{"compound": "samarium iron aluminum sulfide Sm3FeAlS7", "space_group": "#173", "system": "at a temperature of 300 K", "method": "r2SCAN", "median heat-carrier MFP [nm]": 9.7, "median v_g (heat carriers) [km/s]": 2.3, "thermal-conductivity-weighted median phonon lifetime [ps]": 3.3}
{"compound": "gallium nitride (GaN)", "space_group": "#136", "system": "at a temperature of 300 K", "method": "r2SCAN", "median heat-carrier MFP [nm]": 670, "median v_g (heat carriers) [km/s]": 3.9, "thermal-conductivity-weighted median phonon lifetime [ps]": 140}
{"compound": "rosiaite-type strontium metaantimonate", "system": "at a temperature of 300 K", "method": "r2SCAN", "median heat-carrier MFP [nm]": 37, "median v_g (heat carriers) [km/s]": 2.7, "thermal-conductivity-weighted median phonon lifetime [ps]": 14}
{"compound": "SrSi6N8", "space_group": "#44", "system": "at a temperature of 600 K", "method": "r2SCAN", "median heat-carrier MFP [nm]": 8.1, "median v_g (heat carriers) [km/s]": 3.8, "thermal-conductivity-weighted median phonon lifetime [ps]": 2.1}
{"compound": "Ba-Sr-Mg-Bi compound BaSrMgBi2", "space_group": "#36", "system": "at a temperature of 600 K", "method": "r²SCAN+rVV10", "median heat-carrier MFP [nm]": 10, "median v_g (heat carriers) [km/s]": 1.4, "thermal-conductivity-weighted median phonon lifetime [ps]": 7.1}
{"compound": "magnesium manganese fluoride MgMn2F6", "space_group": "#148", "system": "at a temperature of 300 K", "method": "r²SCAN+U", "median heat-carrier MFP [nm]": 14, "median v_g (heat carriers) [km/s]": 2.4, "thermal-conductivity-weighted median phonon lifetime [ps]": 5.5}
{"compound": "Ba2CuTeO6", "space_group": "#2", "system": "at a temperature of 300 K", "method": "r2SCAN", "median heat-carrier MFP [nm]": 9.4, "median v_g (heat carriers) [km/s]": 2.3, "thermal-conductivity-weighted median phonon lifetime [ps]": 4.2}
{"compound": "barium mercury sulfide Ba2HgS3", "space_group": "#62", "system": "at a temperature of 300 K", "method": "r²SCAN+rVV10", "median heat-carrier MFP [nm]": 32, "median v_g (heat carriers) [km/s]": 1.8, "thermal-conductivity-weighted median phonon lifetime [ps]": 15}
{"compound": "calcium manganese pyrophosphate (CaMnP2O7)", "space_group": "#2", "system": "at a temperature of 600 K", "method": "r²SCAN+U", "median heat-carrier MFP [nm]": 2.7, "median v_g (heat carriers) [km/s]": 2.8, "thermal-conductivity-weighted median phonon lifetime [ps]": 0.91}
{"compound": "C40 TaSi2", "space_group": "P6222", "system": "at 300 K", "method": "r2SCAN", "median heat-carrier MFP [nm]": 160, "median v_g (heat carriers) [km/s]": 3.8, "thermal-conductivity-weighted median phonon lifetime [ps]": 35}
{"compound": "RhOF", "space_group": "#59", "system": "at a temperature of 300 K", "method": "r²SCAN+rVV10", "median heat-carrier MFP [nm]": 97, "median v_g (heat carriers) [km/s]": 3.6, "thermal-conductivity-weighted median phonon lifetime [ps]": 20}
{"compound": "In7GeIrO8", "space_group": "#216", "system": "at a temperature of 300 K", "method": "r2SCAN", "median heat-carrier MFP [nm]": 76, "median v_g (heat carriers) [km/s]": 2.8, "thermal-conductivity-weighted median phonon lifetime [ps]": 28}